Simulation summary

| formula | symmetry | system | theory | result |
|---|---|---|---|---|
| GaAlNAs | P2221 | (110) surface, 10.7 Å film | PBEsol | surface energy 0.40 J/m^2 |
| AgZr₄ | #139 | (001) slab, 10.6 Å film | PBEsol | surface energy 1.56 J/m^2 |
| FeRu4Co4Ni | P4/m | - | PBEsol | mean atomic volume 11.7 Å³/atom |
| SrZn2Sn2 | P21/m | (010) surface, 6.8 Å film | r2SCAN+SOC | WF 4.07 eV |